Computed values

Formula  Case  Theory  Remark  Result
amorphous In-Ga-Zn-O (In:Ga:Zn = 3:2:1)  In atom (bonded to 6 O; 2.48 Å from the defect) at an O vacancy (charge +2; the missing O was bonded to 3 In and 1 Zn; nearest metals In at 2.3 Å, In at 2.3 Å, Zn at 2.5 Å, In at 2.5 Å and Ga at 3.4 Å)  DFT-r2SCAN  such values missed their lab check, which had only other elements; a learned potential made the glass; includes a lasting rearrangement of the glass  ¹¹⁵In quadrupolar coupling constant C_Q 255 MHz; EFG asymmetry parameter η 0.25
amorphous InGaO_x (In/Ga = 3/1)  In atom (bonded to 6 O at 2.10 to 2.28 Å), no defects, quench #5  LAK on r2SCAN geometries  such values missed their lab check, which had only other elements; a learned potential made the glass  ¹¹⁵In quadrupolar coupling constant C_Q -192 MHz
amorphous In-Ga-Zn-O (In:Ga:Zn = 2:1:2)  In atom (bonded to 6 O; to 5 O without the defect; 3.71 Å from the defect) at an O vacancy (charge +2; the missing O was bonded to 3 In; nearest metals In at 2.3 Å, In at 2.4 Å, In at 2.5 Å, Zn at 3.2 Å and In at 3.4 Å)  HSE06 on r2SCAN geometries  such values missed their lab check, which had only other elements; a learned potential made the glass; includes a lasting rearrangement of the glass  ¹¹⁵In quadrupolar coupling constant C_Q -244 MHz
amorphous In-Ga-Zn-O (In:Ga:Zn = 1:3:2)  In atom (bonded to 6 O; 3.65 Å from the defect) at an O vacancy (charge 0; the missing O was bonded to 3 Ga; nearest metals Ga at 1.6 Å, Ga at 2.5 Å, Zn at 2.6 Å, Ga at 2.6 Å and Ga at 3.3 Å)  DFT-r2SCAN  such values missed their lab check, which had only other elements; a learned potential made the glass  ¹¹⁵In quadrupolar coupling constant C_Q -183 MHz; EFG asymmetry parameter η 0.83
amorphous In-Ga-Zn-O (In:Ga:Zn = 4:2:3)  In atom (bonded to 6 O; 3.64 Å from the defect) at an O vacancy holding one H (charge -1; as H on metal; the missing O was bonded to 3 In and 1 Zn; nearest metals In at 2.0 Å, In at 2.0 Å, Zn at 2.3 Å, In at 2.7 Å and Zn at 3.2 Å)  LAK on r2SCAN geometries  such values missed their lab check, which had only other elements; a learned potential made the glass; it may ionize in a larger cell; metals trap two of the electrons, and in HSE06 such forms are almost never as stable as charge +1  ¹¹⁵In quadrupolar coupling constant C_Q 210 MHz
amorphous InZnO_x (In/Zn = 5/1)  In atom (bonded to 6 O; 3.63 Å from the defect) at an O vacancy holding one H (charge +1; as H on metal; the missing O was bonded to 3 In; nearest metals In at 2.1 Å, In at 2.3 Å, In at 2.4 Å, Zn at 3.1 Å and In at 3.8 Å)  LAK on r2SCAN geometries  such values missed their lab check, which had only other elements; a learned potential made the glass  ¹¹⁵In quadrupolar coupling constant C_Q 316 MHz
In₂O₃ (amorphous)  In atom (bonded to 5 O; 3.09 Å from the defect) at interstitial H (charge -1; as H on metal; nearest metals In at 1.7 Å, In at 3.1 Å, In at 3.1 Å, In at 3.2 Å and In at 3.5 Å)  HSE06 on r2SCAN geometries  such values missed their lab check, which had only other elements; a learned potential made the glass; usually not the lowest form at this charge; includes a lasting rearrangement of the glass  ¹¹⁵In quadrupolar coupling constant C_Q -133 MHz
amorphous In-Ga-Zn-O (In:Ga:Zn = 10:1:1)  In atom (bonded to 4 O; to 5 O without the defect; 3.63 Å from the defect) at an O vacancy (charge +2; the missing O was bonded to 2 In and 1 Zn; nearest metals Zn at 1.7 Å, In at 2.5 Å, In at 2.6 Å, In at 3.4 Å and In at 3.5 Å)  LAK on r2SCAN geometries  such values missed their lab check, which had only other elements; a learned potential made the glass  ¹¹⁵In quadrupolar coupling constant C_Q -284 MHz
amorphous In-Ga-Zn-O (In:Ga:Zn = 3:1:1)  In atom (bonded to 5 O; 2.68 Å from the defect) at interstitial H (charge -1; as a hydroxyl; nearest metals In at 2.4 Å, In at 2.7 Å, In at 2.7 Å, In at 3.0 Å and Ga at 3.2 Å)  DFT-r2SCAN  such values missed their lab check, which had only other elements; a learned potential made the glass; the structure isn't a minimum in HSE06; it may ionize in a larger cell; metals trap two of the electrons, and in HSE06 such forms are almost never as stable as charge +1  ¹¹⁵In quadrupolar coupling constant C_Q 257 MHz; EFG asymmetry parameter η 0.43
amorphous In-Ga oxide (In:Ga = 1:1)  In atom (bonded to 5 O and 1 H; to 5 O without the defect; 2.23 Å from the defect) at interstitial H (charge -1; as H on metal; nearest metals In at 1.8 Å, In at 2.2 Å, In at 2.5 Å, Ga at 3.0 Å and Ga at 3.2 Å)  DFT-r2SCAN  such values missed their lab check, which had only other elements; a learned potential made the glass; usually not the lowest form at this charge  ¹¹⁵In quadrupolar coupling constant C_Q 269 MHz; EFG asymmetry parameter η 0.81
amorphous InGaO_x (In/Ga = 1/2)  In atom (bonded to 6 O; to 5 O without the defect; 2.61 Å from the defect) at interstitial H (charge +1; as a hydroxyl; nearest metals Ga at 2.5 Å, In at 2.6 Å, Ga at 2.7 Å, Ga at 2.8 Å and In at 3.2 Å)  DFT-r2SCAN  such values missed their lab check, which had only other elements; a learned potential made the glass  ¹¹⁵In quadrupolar coupling constant C_Q 327 MHz; EFG asymmetry parameter η 0.34
amorphous In-Ga-Zn oxide (In:Ga:Zn = 4:1:1)  In atom (bonded to 6 O at 2.05 to 2.53 Å), defect-free, quenched sample 5  r2SCAN with semicore states  such values missed their lab check, which had only other elements; a learned potential made the glass  ¹¹⁵In quadrupolar coupling constant C_Q 248 MHz
amorphous InGaO_x (In/Ga = 2/1)  In atom (bonded to 5 O; 2.64 Å from the defect) at interstitial H (charge +1; as a hydroxyl; nearest metals In at 2.6 Å, In at 2.8 Å, In at 2.8 Å, Ga at 3.3 Å and In at 3.6 Å)  LAK on r2SCAN geometries  such values missed their lab check, which had only other elements; a learned potential made the glass  ¹¹⁵In quadrupolar coupling constant C_Q 220 MHz
amorphous InZnO_x (In/Zn = 2/1)  In atom (bonded to 5 O and 1 H; to 5 O without the defect; 1.82 Å from the defect) at interstitial H (charge -1; as H on metal; nearest metals In at 1.8 Å, In at 1.8 Å, In at 3.2 Å, In at 3.5 Å and In at 3.6 Å)  HSE06 on r2SCAN geometries  such values missed their lab check, which had only other elements; a learned potential made the glass; usually not the lowest form at this charge; includes a lasting rearrangement of the glass  ¹¹⁵In quadrupolar coupling constant C_Q 199 MHz
amorphous In-Ga-Zn-O (In:Ga:Zn = 2:3:1)  In atom (bonded to 6 O at 2.05 to 2.44 Å), no defects, quench #3  r2SCAN with semicore states  such values missed their lab check, which had only other elements; a learned potential made the glass  ¹¹⁵In quadrupolar coupling constant C_Q 336 MHz
amorphous In-Ga-Zn-O (In:Ga:Zn = 2:1:3)  In atom (bonded to 5 O; to 4 O without the defect; 2.11 Å from the defect) at an O vacancy (charge +2; the missing O was bonded to 3 In and 1 Zn; nearest metals In at 2.1 Å, In at 2.4 Å, In at 2.7 Å, Zn at 2.8 Å and Zn at 3.4 Å)  HSE06 on r2SCAN geometries  such values missed their lab check, which had only other elements; a learned potential made the glass; includes a lasting rearrangement of the glass  ¹¹⁵In quadrupolar coupling constant C_Q -338 MHz
amorphous In-Ga-Zn-O (In:Ga:Zn = 1:3:6)  In atom (bonded to 5 O; 3.32 Å from the defect) at an O vacancy holding one H (charge +1; as H on metal; the missing O was bonded to 3 In and 1 Zn; nearest metals In at 2.2 Å, In at 2.5 Å, Zn at 2.5 Å, In at 2.5 Å and In at 3.0 Å)  LAK on r2SCAN geometries  such values missed their lab check, which had only other elements; a learned potential made the glass  ¹¹⁵In quadrupolar coupling constant C_Q -141 MHz
amorphous In-Ga-Zn oxide (In:Ga:Zn = 5:1:3)  In atom (with a share of the trapped electrons; neighbours O at 2.09, 2.09, 2.29 and 2.30 Å; nearest metal In at 2.84 Å; 2.01 Å from the defect) at an O vacancy holding one H (charge -1; as H on metal; the missing O was bonded to 2 In and 2 Zn; nearest metals In at 1.6 Å, In at 2.0 Å, Zn at 2.1 Å, Zn at 3.2 Å and Zn at 3.5 Å)  LAK on r2SCAN geometries  such values missed their lab check, which had only other elements; a learned potential made the glass; metals trap two of the electrons, and in HSE06 such forms are almost never as stable as charge +1  ¹¹⁵In quadrupolar coupling constant C_Q -328 MHz; EFG asymmetry parameter η 0.45
amorphous InZnO_x (In/Zn = 1/2)  In atom (bonded to 5 O at 2.07 to 2.28 Å) (the lower in coupling of 2 such), no defects, quench #6  LAK on r2SCAN geometries  such values missed their lab check, which had only other elements; a learned potential made the glass  ¹¹⁵In quadrupolar coupling constant C_Q -192 MHz
amorphous InZnO_x (In/Zn = 1/3)  In atom (bonded to 6 O at 2.09 to 2.27 Å), no defects, quench #5  r2SCAN with semicore states  such values missed their lab check, which had only other elements; a learned potential made the glass; the sign means little, as η is near 1  ¹¹⁵In quadrupolar coupling constant C_Q 176 MHz